Computed values

At the HSE06 ΔSCF on r²SCAN+rVV10 geometries level, a C atom (bonded to 3 H and Si; C-Si 1.87 Å; one of 5 alike) of intact adsorbed SiMe3(NHSiMe3) on dried a-SiO2 with strained, exposed Si atoms and 1.4 free OH groups per nm² (areal coverage of 0.69 per square nanometer) (remark: not checked against measurements; one small patch, and a learned potential made the glass; the surface is metastable, as it has a lower form) shows a core-level C 1s binding-energy shift (relative to C bonded to 3 H and Si in gaseous SiMe3(NHSiMe3)) of 1.10 eV.